| formula | case | method | remark | electronic energy of the singlet relative to the triplet [eV] |
|---|---|---|---|---|
| gaseous ReO(NMe2) | name: (dimethylamido)oxorhenium | B2GP-PLYP-D3(BJ)//ωB97X-D3(BJ) | the singlet is spin-contaminated, so the true gap is probably about twice this | 0.26 |
| gaseous IrMeCl⁺ | triplet, cation of: chloro(methyl)iridium | B2GP-PLYP-D3(BJ)//ωB97X-D3(BJ) | the singlet is spin-contaminated, so the true gap is probably about twice this | 0.25 |
| gaseous WF3⁻ | triplet, anion of: tungsten trifluoride | r²SCAN-D4//ωB97X-D3(BJ) | the singlet is spin-contaminated, so the true gap is probably about twice this | 0.27 |
| gaseous Ru(acac)(cod)⁺ | triplet, cation of: (acetylacetonato)(1,5-cyclooctadiene)ruthenium | ωB97M-V//ωB97X-D3(BJ) | - | 0.28 |
| gaseous Se(OEt)⁺ | triplet, cation of: ethoxoselenium | ωB97M-V//ωB97X-D3(BJ) | the singlet is spin-contaminated, so the true gap is probably about twice this | 0.25 |
| gaseous WHF3 | name: trifluorohydridotungsten | r²SCAN-D4//ωB97X-D3(BJ) | the singlet is spin-contaminated, so the true gap is probably about twice this | 0.37 |
| gaseous Ru(EtCp)(CO)⁻ | triplet, anion of: carbonyl(ethylcyclopentadienyl)ruthenium | ωB97M-V//ωB97X-D3(BJ) | the singlet is spin-contaminated, so the true gap is probably about twice this | 0.17 |
| gaseous TaBr4⁻ | triplet, anion of: tantalum tetrabromide | B2GP-PLYP-D3(BJ)//ωB97X-D3(BJ) | the singlet is spin-contaminated, so the true gap is probably about twice this | 0.29 |
| gaseous HfH⁻ | triplet, anion of: hafnium monohydride | r²SCAN-D4//ωB97X-D3(BJ) | the singlet is spin-contaminated, so the true gap is probably about twice this | 0.14 |
| gaseous Ta(OMe)2⁻ | triplet, anion of: dimethoxotantalum | ωB97M-V//ωB97X-D3(BJ) | the singlet is spin-contaminated, so the true gap is probably about twice this; a ground state's spin is unsure | 0.32 |
| gaseous TaS⁻ | triplet, anion of: tantalum monosulfide | PBE0-D3(BJ)//ωB97X-D3(BJ) | the singlet is spin-contaminated, so the true gap is probably about twice this | 0.36 |
| gaseous BH(AsH3) | name: (arsine)hydridoboron | PBE0-D3(BJ)//ωB97X-D3(BJ) | a ground state's spin is unsure; a species has a lower, rearranged form; the neutral has a lower form | 0.25 |
| gaseous IrI2⁺ | triplet, cation of: iridium diiodide | ωB97M-V//ωB97X-D3(BJ) | the singlet is spin-contaminated, so the true gap is probably about twice this; a ground state's spin is unsure | 0.21 |
| gaseous Ge(OEt)⁻ | triplet, anion of: ethoxogermanium | PBE0-D3(BJ)//ωB97X-D3(BJ) | the singlet is spin-contaminated, so the true gap is probably about twice this | 0.21 |
| gaseous MoSCl2 | name: dichlorosulfidomolybdenum | B2GP-PLYP-D3(BJ)//ωB97X-D3(BJ) | the singlet is spin-contaminated, so the true gap is probably about twice this; spin-contaminated | 0.12 |
| gaseous CoCl(CO)3 | name: tricarbonylchlorocobalt | PBE0-D3(BJ)//ωB97X-D3(BJ) | a ground state's spin is unsure | 0.47 |